compound  space group  functional  remark  result
Ba2ZnCuP2  P-6m2  PBEsol  without LO-TO splitting  ω_max(Γ) 305 1/cm
LiHIBr  Cm  PBEsol  -  mean electronic dielectric constant ε∞ 3.440; static refractive index n(0) averaged over directions 1.855
MgAg2SiSe4  I-42m  TM  -  calculated direct gap Eg,dir 1.032 eV
Mn3Mo  Immm  PBEsol  -  magnetic moment per atom 0.82 μB per atom
GaAl2Sb3  C222_1  PET-OMAD-S (machine-learned potential)  -  formation energy from the elements -0.12 eV atom⁻¹
AgSc3As2Se2  P-4m2  SevenNet-l3i5 (machine-learned potential)  -  frequency of the lowest Γ-point optical mode (negative values denote imaginary frequencies) 25.51 1/cm
Zr2ZnGa3  R-3m  LDA  -  calculated energy band gap 0.00 eV
RuIr3  Pmmm  optB86b-vdW  -  formation energy from the elements -0.03 eV atom⁻¹